Compound, Symmetry, Functional, Result, expt.
Na3IrH6, Pnma, r2SCAN shifted to the HSE06 gap with spin–orbit coupling, refractive index at 589 nm (along a) 1.84; refractive index at 589 nm (along b) 1.84; refractive index at 589 nm (along c) 1.82, -
SrZnOTe, P2_12_12_1, r2SCAN shifted to the HSE06 gap, refractive index at 589 nm (along a) 2.41; refractive index at 589 nm (along b) 2.60; refractive index at 589 nm (along c) 2.43, -
Na3Ag3CdBr8, R-3m, r2SCAN+rVV10 shifted to the HSE06 gap, refractive index at 589 nm (across c) 1.96; refractive index at 589 nm (along c) 1.94, -
Rb4P2S6, P2_1/c, r2SCAN+rVV10 shifted to the HSE06 gap, refractive index at 589 nm (at 9° from a) 1.96; refractive index at 589 nm (nearly perpendicular to the ab plane) 2.01; refractive index at 589 nm (along b) 2.03, -
Fe3Am(BO3)4, C2, r2SCAN+U shifted to the HSE06 gap, refractive index at 589 nm (at 54° from c) 1.88; refractive index at 589 nm (along b) 1.95; refractive index at 589 nm (at 30° from a) 1.95, -
KTlBeBr4, P2_1/m, r2SCAN shifted to the HSE06 gap with spin–orbit coupling, refractive index at 589 nm (nearly perpendicular to the bc plane) 1.93; refractive index at 589 nm (along b) 1.96; refractive index at 589 nm (at 5° from c) 1.97, -
KAu(IO3)4, P1, r2SCAN shifted to the HSE06 gap, refractive index at 589 nm (at 9° from a) 1.95; refractive index at 589 nm (nearly perpendicular to the ac plane) 2.12; refractive index at 589 nm (at 11° from c) 2.20, -
kusachiite (Bi2CuO4), -, r2SCAN shifted to the HSE06 gap, refractive index at 589 nm (across c) 2.38; refractive index at 589 nm (along c) 2.29, -
Li2LaCeSe4, P2/m, r2SCAN+rVV10 shifted to the HSE06 gap, refractive index at 589 nm (perpendicular to the bc plane) 2.34; refractive index at 589 nm (along b) 2.44; refractive index at 589 nm (along c) 2.44, -
C21H14BrClN2, P-1, r2SCAN+rVV10 shifted to the HSE06 gap, refractive index at 589 nm (at 48° from b) 1.66; refractive index at 589 nm (at 43° from b) 1.99; refractive index at 589 nm (at 37° from c) 2.15, -
Ni2Ge(BO3)2, R-3, r2SCAN+U+rVV10 shifted to the HSE06 gap, refractive index at 589 nm (across c) 2.08; refractive index at 589 nm (along c) 2.06, -
brannerite-type CuV2O6, C2/m, r2SCAN shifted to the HSE06 gap, refractive index at 589 nm (along b) 2.29; refractive index at 589 nm (nearly perpendicular to the ab plane) 2.36; refractive index at 589 nm (at 4° from a) 2.55, -
Sr2GaRuO6, C2/m, r2SCAN shifted to the HSE06 gap, refractive index at 589 nm (nearly perpendicular to the bc plane) 2.52; refractive index at 589 nm (at 41° from c) 2.53; refractive index at 589 nm (at 41° from b) 2.59, -
Bi4Ti3O12, C2/m, r2SCAN shifted to the HSE06 gap with spin–orbit coupling, refractive index at 589 nm (at 46° from c) 2.44; refractive index at 589 nm (along b) 2.57; refractive index at 589 nm (at 39° from a) 2.58, Bi4Ti3O12 (phase not stated): refractive index = 2.59 (single crystal)
MnF4, Pnma, r2SCAN+U+rVV10 shifted to the HSE06 gap, refractive index at 589 nm (along a) 1.67; refractive index at 589 nm (along b) 1.77; refractive index at 589 nm (along c) 1.73, -
LaAu2O4, C2/c, r2SCAN shifted to the HSE06 gap, refractive index at 589 nm (nearly perpendicular to the bc plane) 2.16; refractive index at 589 nm (at 4° from c) 2.75; refractive index at 589 nm (along b) 2.93, -
Cs2InSn2Br7, I4/mmm, r2SCAN+rVV10 shifted to the HSE06 gap, refractive index at 589 nm (across c) 2.67; refractive index at 589 nm (along c) 2.37, -
K2CeInBr8, P2/m, r2SCAN+U shifted to the HSE06 gap, refractive index at 589 nm (at 32° from a) 1.70; refractive index at 589 nm (along b) 1.75; refractive index at 589 nm (at 35° from c) 1.78, -
C17H13N3O2S, P-1, r2SCAN+rVV10 shifted to the HSE06 gap, refractive index at 589 nm (at 24° from a) 1.66; refractive index at 589 nm (nearly perpendicular to the ac plane) 1.95; refractive index at 589 nm (at 21° from c) 2.10, -
fergusonite PrNbO4, -, r2SCAN shifted to the HSE06 gap, refractive index at 589 nm (along b) 2.07; refractive index at 589 nm (nearly perpendicular to the bc plane) 2.11; refractive index at 589 nm (at 6° from c) 2.16, -
Tl3In2Br5, C2/m, r2SCAN+rVV10 shifted to the HSE06 gap, refractive index at 589 nm (at 9° from c) 2.58; refractive index at 589 nm (nearly perpendicular to the bc plane) 2.59; refractive index at 589 nm (along b) 2.60, -
Ra2NF, R-3m, r2SCAN+rVV10 shifted to the HSE06 gap, refractive index at 589 nm (across c) 2.52; refractive index at 589 nm (along c) 2.44, -
C8H9BrOS, P-1, r2SCAN+rVV10 shifted to the HSE06 gap, refractive index at 589 nm (at 16° from a) 1.74; refractive index at 589 nm (at 35° from c) 1.77; refractive index at 589 nm (at 37° from b) 1.83, -
CeOSe, P4/nmm, r2SCAN shifted to the HSE06 gap, refractive index at 589 nm (across c) 2.54; refractive index at 589 nm (along c) 2.74, -
K3NdDy2O6, C2/m, r2SCAN shifted to the HSE06 gap, refractive index at 589 nm (perpendicular to the ab plane) 1.79; refractive index at 589 nm (along a) 1.87; refractive index at 589 nm (along b) 1.88, -
Pb2LaSbO6, R-3, r2SCAN shifted to the HSE06 gap, refractive index at 589 nm (across c) 2.28; refractive index at 589 nm (along c) 2.30, -
OsCl4, Cmmm, r2SCAN+rVV10 shifted to the HSE06 gap, refractive index at 589 nm (along a) 2.92; refractive index at 589 nm (along b) 2.23; refractive index at 589 nm (along c) 2.50, -
NpO2(CO3), Imm2, r2SCAN+rVV10 shifted to the HSE06 gap, refractive index at 589 nm (along a) 1.86; refractive index at 589 nm (along b) 1.87; refractive index at 589 nm (along c) 1.76, -
MgSn(PO4)2, C2/m, r2SCAN shifted to the HSE06 gap, refractive index at 589 nm (along b) 1.67; refractive index at 589 nm (at 27° from a) 1.68; refractive index at 589 nm (at 29° from c) 1.72, -
BiZnF5, C2/c, r2SCAN shifted to the HSE06 gap with spin–orbit coupling, refractive index at 589 nm (along c) 1.66; refractive index at 589 nm (along b) 1.66; refractive index at 589 nm (perpendicular to the bc plane) 1.70, -
RbHgMnBr5, C2/c, r2SCAN+U+rVV10 shifted to the HSE06 gap, refractive index at 589 nm (nearly perpendicular to the bc plane) 1.98; refractive index at 589 nm (along b) 2.03; refractive index at 589 nm (at 5° from c) 2.13, -
Nd2AlO3N, I4mm, r2SCAN shifted to the HSE06 gap, refractive index at 589 nm (across c) 2.45; refractive index at 589 nm (along c) 2.32, -